## the aqueous cleavage of the Si-H bond of SiH(SiH3)2-H (a cluster model of silicon) by NH3, 3 further explicit waters, etchant at 1 mol/L, direct path with no adduct
LC-ωPBE-D3(BJ)/SMD//B3LYP-D4 results
remark: this method missed its lab check; the change with temperature is unreliable; rough, as its top isn't a saddle
log10 of the Eyring rate per bond in s⁻¹ (80 °C, 1 mol/L of etchant): -12.9

## Si–O bond cleavage in Si(OSiH$_3$)$_2$(OH)-OSiH$_3$ (a cluster model of SiO$_2$) by aqueous NH$_2$OH attacking through its O atom, with 3 extra explicit water molecules and 1 M etchant, via an associative route
ωB97M-V/C-PCM//B3LYP-D4 results
remark: this method missed its lab check; the change with temperature is unreliable
log10 of the Eyring rate per bond in s⁻¹ (80 °C, 1 mol/L of etchant): -2.8

## cleavage of the Si–N bond by aqueous F⁻ in the Si(NH$_2$)$_3$-NHCH$_3$ cluster model of SiCN, with 3 extra explicit water molecules and 1 M etchant, via an associative route
r2SCAN-D4/SMD//B3LYP-D4 results
remark: this method missed its lab check; the change with temperature is unreliable; ωB97M-V's Si-N barriers are far below those from measured etch rates
log10 of the Eyring rate per bond in s⁻¹ (80 °C, 1 mol/L of etchant): 1.3

## Si–Si bond cleavage by water in the presence of aqueous ethylenediamine in the Si model cluster Si(OH)$_3$-SiH$_3$, with 3 extra explicit water molecules and 1 M etchant, via an associative route
ωB97M-V/C-PCM//B3LYP-D4 results
remark: this method missed its lab check; the change with temperature is unreliable
log10 of the Eyring rate per bond in s⁻¹ (80 °C, 1 mol/L of etchant): 4.7

## silicon–carbon bond scission by the OH⁻ ion in water for SiC or SiCO modeled as the cluster Si(OH)$_3$-CH$_2$SiH$_3$, with 2 extra explicit water molecules and 1 M etchant, via an associative route
PBE0-D3(BJ)/SMD//B3LYP-D4 results
remark: this method missed its lab check; the change with temperature is unreliable
log10 of the Eyring rate per bond in s⁻¹ (80 °C, 1 mol/L of etchant): -2.2

## the aqueous oxidation of the Si-Si bond of Si(SiH3)2F-SiH3 (a cluster model of silicon) by peracetic acid, 3 further explicit waters, etchant at 1 mol/L, multistep oxidation
LC-ωPBE-D3(BJ)/SMD//B3LYP-D4 results
remark: this method missed its lab check; the change with temperature is unreliable
log10 of the Eyring rate per bond in s⁻¹ (80 °C, 1 mol/L of etchant): -3.2

## Zr-N scission by HF$_2$⁻ at an oxidized Zr nitride surface (aqueous, cluster model Zr(OH)$_3$-NH$_2$), pathway with the entering group first bound to the metal, at 1 M etchant with 3 more explicit waters
r2SCAN-D4/SMD//B3LYP-D4 results
remark: this method missed its lab check; the change with temperature is unreliable; the metal has fewer neighbors than in many solids, so may react far more easily than its film; the metal may hold too few waters; ωB97M-V's barriers on metals are below measured ones
log10 of the Eyring rate per bond in s⁻¹ (80 °C, 1 mol/L of etchant): 6.7

## H$_3$PO$_4$-mediated Si–O bond scission in aqueous Si(OH)$_3$-OTi(OH)$_3$ (a molecular model of titanium silicate), with 3 extra explicit water molecules and 1 M etchant, via an associative route
ωB97M-V/C-PCM//B3LYP-D4 results
remark: this method missed its lab check; the change with temperature is unreliable; a lower path may exist; the metal has fewer neighbors than in many solids, so may react far more easily than its film; the metal may hold too few waters; forms with a further bridge, which can be much lower, were left out
log10 of the Eyring rate per bond in s⁻¹ (80 °C, 1 mol/L of etchant): -0.7
log10 of the Eyring rate per bond in s⁻¹ (160 °C, 1 mol/L of etchant): -0.4

## aqueous GaCl$_2$(H$_2$O)-SbH$_2$ + H$_3$PO$_4$ reaction (Ga–Sb cleavage, GaSb cluster model), 3 additional explicit water molecules, 1 M etchant, direct pathway without adduct formation
ωB97M-V/C-PCM//B3LYP-D4 results
remark: this method missed its lab check; the change with temperature is unreliable; a lower path may exist; the metal has fewer neighbors than in many solids, so may react far more easily than its film; the metal may hold too few waters; ωB97M-V's barriers on metals are below measured ones
log10 of the Eyring rate per bond in s⁻¹ (80 °C, 1 mol/L of etchant): -6.5
log10 of the Eyring rate per bond in s⁻¹ (160 °C, 1 mol/L of etchant): -4.0

## reaction in which HCl cleaves the B–O bond of the borosilicate glass model fragment B(OH)$_2$-OSi(OH)$_3$ in an aqueous medium, associative mechanism, 3 additional explicit waters, preformed etchant complex at 1 mol/L
r2SCAN-D4/SMD//B3LYP-D4 results
remark: this method missed its lab check; the change with temperature is unreliable
log10 of the Eyring rate per bond in s⁻¹ (80 °C, 1 mol/L of preassociated etchant): -2.6

## the aqueous cleavage of the In-N bond of In(OH)F(H2O)-NHIn(OH)2(H2O) (a cluster model of InN) by OH⁻, 3 further explicit waters, etchant at 1 mol/L, hydrolysis
ωB97M-V/C-PCM//B3LYP-D4 results
remark: this method missed its lab check; the change with temperature is unreliable; the metal has fewer neighbors than in many solids, so may react far more easily than its film; the metal may hold too few waters; ωB97M-V's barriers on metals are below measured ones; forms with a further bridge, which can be much lower, were left out
log10 of the Eyring rate per bond in s⁻¹ (80 °C, 1 mol/L of etchant): 5.6

## H$_3$O⁺-promoted Si–N hydrolysis of the hydrogen-rich nitride or polysilazane cluster model SiH(NH$_2$)$_2$-NHSiH$_3$ in water, with 3 extra explicit water molecules and 1 M etchant, via an associative route
PBE0-D3(BJ)/SMD//B3LYP-D4 results
remark: this method missed its lab check; the change with temperature is unreliable; probably overstates the barrier, as another protonated group would leave first; another path, with a much lower barrier, may be taken instead; ωB97M-V's Si-N barriers are far below those from measured etch rates
log10 of the Eyring rate per bond in s⁻¹ (80 °C, 1 mol/L of etchant): 4.6
log10 of the Eyring rate per bond in s⁻¹ (160 °C, 1 mol/L of etchant): 5.8